DFT results

| Formula | System | Theory | Remark | Quadrupole coupling C_Q of ¹⁷O [MHz] |
|---|---|---|---|---|
| amorphous InGaZnO_x (In/Ga/Zn molar ratio 1/2/1) | O atom (bonded to 3 In and 1 Ga; 3.99 Å from the defect) at an O vacancy holding two H (charge 0; as two H on metals; the missing O was bonded to 1 In, 1 Ga and 1 Zn; nearest metals Zn at 1.8 Å, Ga at 2.1 Å, In at 2.6 Å, Ga at 3.1 Å and Ga at 3.2 Å) | HSE06 on r2SCAN geometries | such values missed their lab check; a learned potential made the glass | 3.17 |